ordered Sc₀.₅Al₀.₅N (Cm, no. 8), biaxially strained by -1% in the (010) plane; DFT (PBE); electron effective mass m*: 0.82 mₑ
Ag₃Cu₃In₂ (Pmm2, no. 25), under uniaxial strain of +2% in the [100] direction, other dimensions fixed; DFT (PBEsol); calculated E_g: 0.00 eV
CPb₂O₆ (C2, no. 5); MACE-MPA-0+D3(BJ) (machine-learned potential); min. optical phonon freq. at Γ (imag. as negative): 54.71 cm-1
ordered Ga₀.₂₅Al₀.₇₅As₀.₇₅Sb₀.₂₅ (R3m, no. 160); DFT-LDA; Debye temperature from elastic wave velocities: 347.9 K
Cd2SSe (Cm); DFT (PBE); E_f: -0.65 eV atom⁻¹
Li₃Mn₃SbO₈ (C2/m, no. 12), biaxially strained by +1.2% in the (001) plane; DFT (PBEsol); maximum site-projected spin moment: 4.320 μ_B; elastic strain energy: 1.378 meV atom⁻¹; average in-plane stress (tensile positive): 2.091 GPa
Cs₂CdPbBr₆ (Fm3̄m, no. 225), biaxially strained by -1% in the (001) plane; PBE+D3(BJ); electron effective mass m*: 0.26 mₑ
paraelectric SnPS₃, biaxially strained by -0.75% in the (001) plane; WC (remark: doubtful: it includes the strain energy of another functional's geometry); elastic strain energy: -1.541 meV atom⁻¹